[r²SCAN+SOC] LaGa₂Al₄ (100) (#65), 4.2 Å film (remark: doubtful): near-Fermi-level density of states (DOS, window half-width ≈ 0.2 eV) = 0.395 states/eV per atom
[PBEsol+SOC] CoPt₃Ni₂ (#12): near-Fermi-level density of states (DOS, window half-width ≈ 0.2 eV) = 1.367 states/eV per atom, maximum spin magnetic moment on a single atom = 1.834 μB, largest absolute orbital contribution to an atom's magnetic moment = 0.077 μB
[DFT (r2SCAN)] CaYZn4 (Immm): near-Fermi-level density of states (DOS, window half-width ≈ 0.2 eV) = 0.525 states/eV per atom
[hybrid DFT (HSE06)] LaScNi2Sn2 (P-3m1), (10-10) surface, 11.5 Å film: near-Fermi-level density of states (DOS, window half-width ≈ 0.2 eV) = 0.545 states/eV per atom
[rMS-RPBEl] FeNiCu₂ (110) (#99), 7.1 Å film: near-Fermi-level density of states (DOS, window half-width ≈ 0.2 eV) = 0.669 states/eV per atom, spin polarisation in the vicinity of the Fermi level = -54.37 %, maximum spin magnetic moment on a single atom = 3.089 μB
[DFT-PBEsol] LaCoGe₂, (001)-cut slab, about 8 Å thick, with Cu for the outermost Co: near-Fermi-level density of states (DOS, window half-width ≈ 0.2 eV) = 0.589 states/eV per atom
[rVV10] RhNi3Se8 (P-3m1), sheet, 1 layer: near-Fermi-level density of states (DOS, window half-width ≈ 0.2 eV) = 0.433 states/eV per atom
[DFT-PBEsol] ZrPtSi₂ (001) (#63), 7.8 Å film: near-Fermi-level density of states (DOS, window half-width ≈ 0.2 eV) = 0.535 states/eV per atom
[MS-B86bl] YPt3As (I4mm), (100) surface, 6.0 Å film: near-Fermi-level density of states (DOS, window half-width ≈ 0.2 eV) = 0.500 states/eV per atom
[WC] HfTa₄Si₃ (100) (#140), 10.0 Å film: near-Fermi-level density of states (DOS, window half-width ≈ 0.2 eV) = 0.730 states/eV per atom
[hybrid DFT (HSE06)] Rh₇In₃ (100) (#12), 13.7 Å film: near-Fermi-level density of states (DOS, window half-width ≈ 0.2 eV) = 0.626 states/eV per atom
[v2-sregTM] Ir₄Rh (110) (#87), 8.5 Å film: near-Fermi-level density of states (DOS, window half-width ≈ 0.2 eV) = 1.388 states/eV per atom
[hybrid DFT (HSE06)] Y₂Cr₂C₃ (010) (#12), 8.4 Å film: near-Fermi-level density of states (DOS, window half-width ≈ 0.2 eV) = 0.329 states/eV per atom
[DFT (r2SCAN)] HfGe₂BiO₈ (100) (#119), 3.4 Å film: near-Fermi-level density of states (DOS, window half-width ≈ 0.2 eV) = 0.139 states/eV per atom
[DFT (r2SCAN)] Au₃Sb₂, (0001)-cut slab, about 8 Å thick, with Cu for the outermost Au (remark: doubtful): near-Fermi-level density of states (DOS, window half-width ≈ 0.2 eV) = 0.424 states/eV per atom
[r²SCAN+SOC] BaMgAg (100) (#139), 4.7 Å film: near-Fermi-level density of states (DOS, window half-width ≈ 0.2 eV) = 0.711 states/eV per atom
[DFT-PBEsol] CoPdNi₂ (100) (#119), 8.9 Å film: near-Fermi-level density of states (DOS, window half-width ≈ 0.2 eV) = 1.377 states/eV per atom, spin polarisation in the vicinity of the Fermi level = -80.89 %, maximum spin magnetic moment on a single atom = 2.024 μB
[GAM] V₈Co (110) (#139), 12.3 Å film: near-Fermi-level density of states (DOS, window half-width ≈ 0.2 eV) = 1.257 states/eV per atom
[hybrid DFT (HSE06)] Hf₅In₃, (110)-cut slab, about 11 Å thick ({100} on the underlying cubic axes), with Mg for the outermost In: near-Fermi-level density of states (DOS, window half-width ≈ 0.2 eV) = 0.839 states/eV per atom
[r²SCAN+SOC] W₄Mo₃ (#12): near-Fermi-level density of states (DOS, window half-width ≈ 0.2 eV) = 0.447 states/eV per atom
[DFT (LDA)] ZrTi5C6 (C2/m), (010) surface, 13.9 Å film: near-Fermi-level density of states (DOS, window half-width ≈ 0.2 eV) = 0.338 states/eV per atom
[DFT-PBEsol] AuNi₃Sn₃ (010) (#8), 4.0 Å film: near-Fermi-level density of states (DOS, window half-width ≈ 0.2 eV) = 0.966 states/eV per atom
[hybrid DFT (HSE06)] damiaoite (PtIn₂), (311) facet, 9.6 Å film: near-Fermi-level density of states (DOS, window half-width ≈ 0.2 eV) = 0.454 states/eV per atom
[DFT-PBEsol] MgHf₃N (110) (#63), 9.4 Å film: near-Fermi-level density of states (DOS, window half-width ≈ 0.2 eV) = 0.986 states/eV per atom